Calculations on Ba₂CaAu₃Bi₄ intermetallic (space group P4̄m2, no. 115) with r2SCAN+rVV10 yield a number of electrons in occupied 6p states per Bi atom of 4.0 and a centroid of the occupied Bi 6p PDOS (E_F = 0) of -2.80 eV.
Calculations on Cs₂InNpBr₆ (cesium indium neptunium bromide) (space group Pmmn, no. 59) with r2SCAN+U yield a number of electrons in occupied 5f states per Np atom of 4.2, a barycentre of the filled part of the Np 5f band referenced to the valence band edge E_v of -0.59 eV, a number of electrons in occupied 4p states per Br atom of 5.5 and a barycentre of the filled part of the Br 4p band referenced to the valence band edge E_v of -2.72 eV.
Calculations on SrMg14NiO16 (space group Pmmm) with r2SCAN+U yield a number of electrons in occupied 3d states per Ni atom of 8.2, a barycentre of the filled part of the Ni 3d band referenced to the valence band edge E_v of -3.00 eV, a number of electrons in occupied 2p states per O atom of 5.5 and a barycentre of the filled part of the O 2p band referenced to the valence band edge E_v of -3.03 eV.
With r²SCAN, we obtain for sodalite-type Sr₄Al₆WO₁₆ (space group I4̄3m, no. 217) a number of electrons in occupied 3p states per Al atom of 0.7, a barycentre of the filled part of the Al 3p band referenced to the valence band edge E_v of -2.86 eV, a number of electrons in occupied 5d states per W atom of 3.2, a barycentre of the filled part of the W 5d band referenced to the valence band edge E_v of -4.21 eV, a number of electrons in occupied 2p states per O atom of 5.2 and a barycentre of the filled part of the O 2p band referenced to the valence band edge E_v of -2.09 eV.
With r²SCAN, we obtain for LaPd₇As₂ (lanthanum palladium arsenide) (space group I4/mmm, no. 139) a number of electrons in occupied 5d states per La atom of 2.1, a centroid of the occupied La 5d PDOS (E_F = 0) of -3.16 eV, a number of electrons in occupied 4f states per La atom of 0.2, a centroid of the occupied La 4f PDOS (E_F = 0) of -2.83 eV, a number of electrons in occupied 4d states per Pd atom of 9.2 and a centroid of the occupied Pd 4d PDOS (E_F = 0) of -3.19 eV.
With r²SCAN, we obtain for FrV₂S₄ (francium vanadium sulfide) (space group Pnnm, no. 58) a number of electrons in occupied 3d states per V atom of 3.8, a barycentre of the filled part of the V 3d band referenced to the valence band edge E_v of -2.39 eV, a number of electrons in occupied 3p states per S atom of 4.6 and a barycentre of the filled part of the S 3p band referenced to the valence band edge E_v of -3.41 eV.
With r²SCAN, we obtain for YbTa₂B₆ (ytterbium tantalum boride) (space group P6/mmm, no. 191) a number of electrons in occupied 5d states per Yb atom of 2.0, a centroid of the occupied Yb 5d PDOS (E_F = 0) of -4.20 eV, a number of electrons in occupied 4f states per Yb atom of 13.5, a centroid of the occupied Yb 4f PDOS (E_F = 0) of -0.43 eV, a number of electrons in occupied 5d states per Ta atom of 3.9 and a centroid of the occupied Ta 5d PDOS (E_F = 0) of -4.69 eV.
Calculations on La₆Ir₃Sb (lanthanum iridium antimonide) (space group P2₁/m, no. 11) with r²SCAN yield a number of electrons in occupied 5s states per Sb atom of 1.5, a centroid of the occupied Sb 5s PDOS (E_F = 0) of -9.06 eV, a number of electrons in occupied 5p states per Sb atom of 3.7 and a centroid of the occupied Sb 5p PDOS (E_F = 0) of -2.24 eV.
With r²SCAN, we obtain for Sr₃Zn₉Al₂ intermetallic (space group Immm, no. 71) a number of electrons in occupied 3d states per Zn atom of 10, a centroid of the occupied Zn 3d PDOS (E_F = 0) of -7.50 eV, a number of electrons in occupied 3p states per Al atom of 3.4 and a centroid of the occupied Al 3p PDOS (E_F = 0) of -2.90 eV.
With r2SCAN+rVV10, we obtain for La2YZrAs4 (space group P2/m) a number of electrons in occupied 5d states per La atom of 2.0, a number of electrons in occupied 4f states per La atom of 0.2, a centroid of the occupied La 4f PDOS (E_F = 0) of -2.02 eV, a number of electrons in occupied 4d states per Y atom of 2.0, a number of electrons in occupied 4d states per Zr atom of 2.8 and a centroid of the occupied Zr 4d PDOS (E_F = 0) of -2.86 eV.
Calculations on LaRh2SbAs (space group P4/nmm) with r²SCAN yield a number of electrons in occupied 5s states per Sb atom of 1.5, a centroid of the occupied Sb 5s PDOS (E_F = 0) of -10.21 eV, a number of electrons in occupied 5p states per Sb atom of 3.3, a centroid of the occupied Sb 5p PDOS (E_F = 0) of -3.79 eV, a number of electrons in occupied 4s states per As atom of 1.5 and a centroid of the occupied As 4s PDOS (E_F = 0) of -11.81 eV.
Calculations on Ca₂Ir₂P (calcium iridium phosphide) (space group C2/c, no. 15) with r²SCAN yield a number of electrons in occupied 5d states per Ir atom of 8.3, a centroid of the occupied Ir 5d PDOS (E_F = 0) of -2.74 eV, a number of electrons in occupied 3p states per P atom of 3.7 and a centroid of the occupied P 3p PDOS (E_F = 0) of -4.95 eV.
Calculations on K2TiO3 (space group Cmcm) with r²SCAN yield a number of electrons in occupied 3p states per K atom of 6.0, a barycentre of the filled part of the K 3p band referenced to the valence band edge E_v of -12.16 eV, a number of electrons in occupied 3d states per Ti atom of 2.1, a barycentre of the filled part of the Ti 3d band referenced to the valence band edge E_v of -2.29 eV, a number of electrons in occupied 2p states per O atom of 5.0 and a barycentre of the filled part of the O 2p band referenced to the valence band edge E_v of -1.52 eV.
Calculations on LaMnNi2 (space group R-3m) with r²SCAN yield a number of electrons in occupied 5d states per La atom of 2.4, a centroid of the occupied La 5d PDOS (E_F = 0) of -2.24 eV, a number of electrons in occupied 4f states per La atom of 0.2, a centroid of the occupied La 4f PDOS (E_F = 0) of -1.75 eV, a number of electrons in occupied 3d states per Mn atom of 5.5 and a centroid of the occupied Mn 3d PDOS (E_F = 0) of -3.05 eV.
Calculations on Ta₂Fe₅GaB₂ (tantalum iron gallium boride) (space group P4/mbm, no. 127) with r²SCAN yield a number of electrons in occupied 4p states per Ga atom of 2.6, a centroid of the occupied Ga 4p PDOS (E_F = 0) of -3.73 eV, a number of electrons in occupied 2p states per B atom of 2.7 and a centroid of the occupied B 2p PDOS (E_F = 0) of -4.31 eV.
With r2SCAN+rVV10, we obtain for AsN4S4F5 (space group P21/m) a number of electrons in occupied 3p states per S atom of 2.9, a barycentre of the filled part of the S 3p band referenced to the valence band edge E_v of -4.14 eV, a number of electrons in occupied 2p states per F atom of 5.6 and a barycentre of the filled part of the F 2p band referenced to the valence band edge E_v of -4.45 eV.
Calculations on K₂Sc₂PuS₆ (potassium scandium plutonium sulfide) (space group C2/m, no. 12) with r2SCAN+rVV10 yield a number of electrons in occupied 3p states per S atom of 4.8 and a barycentre of the filled part of the S 3p band referenced to the valence band edge E_v of -2.11 eV.
With r2SCAN+rVV10, we obtain for CuZn₂SnSe₄ (copper zinc tin selenide) (space group I4̄2m, no. 121) a number of electrons in occupied 3d states per Cu atom of 9.8, a centroid of the occupied Cu 3d PDOS (E_F = 0) of -2.44 eV, a number of electrons in occupied 3d states per Zn atom of 10, a centroid of the occupied Zn 3d PDOS (E_F = 0) of -7.84 eV, a number of electrons in occupied 5s states per Sn atom of 1.7 and a centroid of the occupied Sn 5s PDOS (E_F = 0) of -7.01 eV.
With r2SCAN+rVV10, we obtain for C₇H₅BrO₃ (space group P1̄, no. 2) a number of electrons in occupied 4p states per Br atom of 5.0 and a barycentre of the filled part of the Br 4p band referenced to the valence band edge E_v of -2.44 eV.
With r2SCAN+rVV10, we obtain for Am4O3Br4 (space group Pmm2) a number of electrons in occupied 4p states per Br atom of 5.2 and a centroid of the occupied Br 4p PDOS (E_F = 0) of -4.16 eV.
Calculations on Zr₆AgC₄ (zirconium silver carbide) (space group Cmcm, no. 63) with r²SCAN yield a number of electrons in occupied 4d states per Zr atom of 2.9, a number of electrons in occupied 4d states per Ag atom of 9.6, a centroid of the occupied Ag 4d PDOS (E_F = 0) of -5.66 eV, a number of electrons in occupied 2p states per C atom of 3.3 and a centroid of the occupied C 2p PDOS (E_F = 0) of -2.81 eV.
Calculations on YAuO (yttrium gold oxide) (space group P4/nmm, no. 129) with r²SCAN yield a number of electrons in occupied 4d states per Y atom of 1.4, a centroid of the occupied Y 4d PDOS (E_F = 0) of -4.12 eV, a number of electrons in occupied 5d states per Au atom of 9.7, a centroid of the occupied Au 5d PDOS (E_F = 0) of -3.76 eV, a number of electrons in occupied 2p states per O atom of 4.9 and a centroid of the occupied O 2p PDOS (E_F = 0) of -4.11 eV.
Calculations on Sr3B6O11(OH)2 (space group P-1) with r²SCAN yield a number of electrons in occupied 1s states per H atom of 0.4, a barycentre of the filled part of the H 1s band referenced to the valence band edge E_v of -6.50 eV, a number of electrons in occupied 2p states per B atom of 1.1, a barycentre of the filled part of the B 2p band referenced to the valence band edge E_v of -5.16 eV, a number of electrons in occupied 2p states per O atom of 5.0 and a barycentre of the filled part of the O 2p band referenced to the valence band edge E_v of -2.95 eV.
Calculations on Mn₂TiSnO₆ (manganese titanium tin oxide) (space group R3, no. 146) with r2SCAN+U yield a number of electrons in occupied 5p states per Sn atom of 0.9, a barycentre of the filled part of the Sn 5p band referenced to the valence band edge E_v of -5.28 eV, a number of electrons in occupied 2p states per O atom of 5.1 and a barycentre of the filled part of the O 2p band referenced to the valence band edge E_v of -3.55 eV.
With r²SCAN, we obtain for GdCo₃B₂ (gadolinium cobalt boride) (space group P6/mmm, no. 191) a number of electrons in occupied 2p states per B atom of 2.6 and a centroid of the occupied B 2p PDOS (E_F = 0) of -3.84 eV.
With r²SCAN, we obtain for Na₄YPu₃S₈ (sodium yttrium plutonium sulfide) (space group R3̄m, no. 166) a number of electrons in occupied 4d states per Y atom of 1.7, a number of electrons in occupied 6d states per Pu atom of 2.0, a number of electrons in occupied 5f states per Pu atom of 5.3, a barycentre of the filled part of the Pu 5f band referenced to the valence band edge E_v of -0.71 eV, a number of electrons in occupied 3p states per S atom of 4.8 and a barycentre of the filled part of the S 3p band referenced to the valence band edge E_v of -2.96 eV.
With r²SCAN, we obtain for CuHgSBr (space group Pbam, no. 55) a number of electrons in occupied 4p states per Br atom of 5.7 and a barycentre of the filled part of the Br 4p band referenced to the valence band edge E_v of -3.18 eV.
With r²SCAN, we obtain for MoAl₅ intermetallic (space group R3̄c, no. 167) a number of electrons in occupied 4d states per Mo atom of 5.8, a centroid of the occupied Mo 4d PDOS (E_F = 0) of -2.44 eV, a number of electrons in occupied 3p states per Al atom of 2.1 and a centroid of the occupied Al 3p PDOS (E_F = 0) of -4.60 eV.
Calculations on Eu₂O₂(SO₄) (space group C2/c, no. 15) with r²SCAN yield a number of electrons in occupied 2p states per O atom of 4.8 and a centroid of the occupied O 2p PDOS (E_F = 0) of -3.32 eV.
With r²SCAN, we obtain for Zr₄Ru₃Zn intermetallic (space group Pmmm, no. 47) a number of electrons in occupied 4d states per Zr atom of 3.0, a centroid of the occupied Zr 4d PDOS (E_F = 0) of -2.63 eV, a number of electrons in occupied 4d states per Ru atom of 7.4, a centroid of the occupied Ru 4d PDOS (E_F = 0) of -2.75 eV, a number of electrons in occupied 3d states per Zn atom of 9.9 and a centroid of the occupied Zn 3d PDOS (E_F = 0) of -7.55 eV.
Calculations on KAuS (space group Cmcm) with r2SCAN+rVV10 yield a number of electrons in occupied 3p states per K atom of 6.0, a barycentre of the filled part of the K 3p band referenced to the valence band edge E_v of -13.73 eV, a number of electrons in occupied 5d states per Au atom of 9.6, a barycentre of the filled part of the Au 5d band referenced to the valence band edge E_v of -3.44 eV, a number of electrons in occupied 3p states per S atom of 5.0 and a barycentre of the filled part of the S 3p band referenced to the valence band edge E_v of -2.65 eV.
With r²SCAN, we obtain for Ti₃Rh₄Sn intermetallic (space group Pmma, no. 51) a number of electrons in occupied 5p states per Sn atom of 2.9 and a centroid of the occupied Sn 5p PDOS (E_F = 0) of -4.23 eV.